Simulation summary

Within GGA-PBEsol, scandium indium gallium nitride (ScInGa2N4) (space group P2/m) is found to have a mean interatomic distance between gallium and its 6 nearest neighbouring atoms of 2.149 angstrom. Na4Ni2AlGaF14 (space group C2/m) was studied in GGA-PBEsol (remark: not the ground state; doubtful), where its mean interatomic distance between gallium and its 6 nearest neighbouring atoms equals 1.904 angstrom. Within GGA-PBEsol, monoclinic GaAlO3 is found to have a mean interatomic distance between gallium and its 6 nearest neighbouring atoms of 2.001 angstrom. Within GGA-PBEsol, Sc2Nb2Al3GaSb4 (space group Cm) is found to have a mean interatomic distance between gallium and its 6 nearest neighbouring atoms of 2.830 angstrom and a mean interatomic distance between aluminum and its 6 nearest neighbouring atoms of 2.815 angstrom. Within r2SCAN meta-GGA, the Th-Rh-Al-Ga compound Th3Rh3AlGa2 (space group Amm2) is found to have a mean interatomic distance between gallium and its 6 nearest neighbouring atoms of 2.792 angstrom. Sc2Nb2AlGa3Sb4 (space group Cm) was studied in GGA-PBEsol, where its mean interatomic distance between gallium and its 6 nearest neighbouring atoms equals 2.815 angstrom and its mean interatomic distance between aluminum and its 6 nearest neighbouring atoms equals 2.801 angstrom. Within GGA-PBE, scandium aluminum gallium nitride (Sc3AlGa2N6) (space group C2/m) is found to have a mean interatomic distance between gallium and its 6 nearest neighbouring atoms of 2.169 angstrom and a mean interatomic distance between aluminum and its 6 nearest neighbouring atoms of 2.115 angstrom. ordered Al0.25Ga0.75H3 (space group R-3m) was studied in GGA-PBE (remark: doubtful), where its mean interatomic distance between gallium and its 6 nearest neighbouring atoms equals 1.750 angstrom.